{"formula": "monoclinic Co2 Fe6 O20 P3 V1", "sg": "C2", "xc": "r2SCAN+U", "calculated band gap [eV]": 0.88}
{"formula": "triclinic Mo1 O2 Sc1", "sg": "P-1", "xc": "r²SCAN", "formation energy [eV per atom]": -2.68}
{"formula": "monoclinic Ag1 Nb1 O4 Pd1", "sg": "P2_1/m", "xc": "r²SCAN", "magnetic moment [μB per atom]": 0.00}
{"formula": "orthorhombic Al2 O5 Zn2", "sg": "I2_12_12_1", "xc": "r²SCAN", "formation energy [eV per atom]": -2.54}
{"formula": "gamma-FeO(OH)", "sg": "Cmc2_1", "xc": "r2SCAN+U+rVV10", "gain of the lowest order found, collinear or not, over the try's own [meV per magnetic atom]": 0.0, "gain of a non-collinear order with the crystal held [meV per magnetic atom]": 0.0, "gain of a non-collinear order over the lowest collinear one [meV per magnetic atom]": 0.0, "gain of a non-coplanar order over the lowest flat or collinear one [meV per magnetic atom]": 0.0, "lead of the lowest order, collinear or not, over parallel spins [meV per magnetic atom]": 106, "magnetisation with spins free to turn [T]": 0.00}
{"formula": "orthorhombic Cu1 S4 Sc1 Zr1", "sg": "Imma", "xc": "r²SCAN", "calculated band gap [eV]": 0.08}
{"formula": "tetragonal Fe1 Hf2 Nb1", "sg": "P4/nmm", "xc": "r²SCAN", "volume [Å³ per atom]": 17.9}
{"formula": "tetragonal Ge2 Mo3", "sg": "I4/m", "xc": "r²SCAN", "density [g/cm³]": 9.53, "energy above competing phases [meV/atom]": 117, "cohesive energy [eV/atom]": 4.96, "states at Fermi level [per eV per atom]": 0.59}
{"formula": "orthorhombic Al1 As3 Ca3", "sg": "Cmce", "xc": "r²SCAN", "formation energy [eV per atom]": -1.24}
{"formula": "triclinic Si1 Y4 Zr1", "sg": "P-1", "xc": "r²SCAN", "magnetic moment [μB per atom]": 0.00}
{"formula": "monoclinic Mo1 N6 Zr3", "sg": "C2/m", "xc": "r²SCAN", "magnetic moment [μB per atom]": 0.00}
{"formula": "orthorhombic Cr1 Fe2 P3", "sg": "Pnma", "xc": "r²SCAN", "shear modulus [GPa]": 126, "Young's modulus [GPa]": 288}